Calculations on Al₇InN₅AsP₂ in No. 6 with r2SCAN+D3(BJ) yield an E_form of -0.8 eV per atom.

With DFT-HSE06, we obtain for CuPd₂Cd in No. 225 (in the ZnPd₂Cu lattice) a calculated bandgap of 0.0 eV.

Calculations on Ir₃Nb₂Mg in No. 123 with DFT-PBEsol (remark: without LO-TO splitting) yield a top zone-centre optical mode of 316 cm^-1.

Calculations on HfBi₂MgO₆ in No. 146 (+3% [11-20]/[0001] shear strain) with DFT-r2SCAN (remark: without LO-TO splitting) yield a top zone-centre optical mode of 697 cm^-1.

With DFT-HSE06, we obtain for Zn4S2SeTe in Pm a calculated smallest valence-to-conduction band gap at the same k-point of 1.971 eV.

With DFT (LDA), we obtain for L10 PtV ((001) biaxial strain, ε = +1%) a near-Fermi-level density of states (DOS, window half-width ≈ 0.2 eV) of 0.770 states/eV per atom and a mean magnitude of the group velocity on the Fermi surface of 4.161 10⁵ m/s.

Calculations on Ba₄GeP in No. 123 with HISS yield a lowest zone-centre optic mode frequency (negative when imaginary) of 34.09 cm^-1.

Calculations on Ru₂VZr in No. 123 with DFT (LDA) yield an atomic volume of 15 Å3/atom.

With r2SCAN+rVV10, we obtain for ZrAs2O6F2 in P-3m1 (at 4 GPa) a calculated bandgap of 4.4 eV.

Calculations on FeB in No. 187 with DFT-PBEsol yield a near-Fermi-level density of states (DOS, window half-width ≈ 0.2 eV) of 0.432 states/eV per atom and a mean magnitude of the group velocity on the Fermi surface of 3.684 10⁵ m/s.

With DFT (LDA), we obtain for MgCu₂I₄ in No. 121 (remark: doubtful: it includes the strain energy of another functional's geometry) an E_form of -0.8 eV per atom.

Calculations on PdRhAs in No. 216 with AM05 yield an elastic tensor component C44 of 53.90 GPa and a VRH Poisson's ratio of 0.438.